compound; case; functional; remark; distance from Hf to its nearest bonded F neighbour [angstrom]; d_max(Hf–F) [angstrom]; Hf–N bond length to the surface [angstrom]; height above the topmost non-hydrogen atom of the adsorbate-free surface [angstrom]
amorphous Si2N2O terminated with 1.7 NH2, 3.4 OH and 3.4 NH per nm²; Hf atom (bonded to 4 F, and to 2 N of the surface) of intact adsorbed HfF4, adsorbed at a surface density of 0.85 × 10¹⁴ per cm²; r2SCAN+rVV10; "one small patch, and a learned potential made the glass; the surface is metastable, as it has a lower form"; 1.91; 1.98; 2.41; 1.2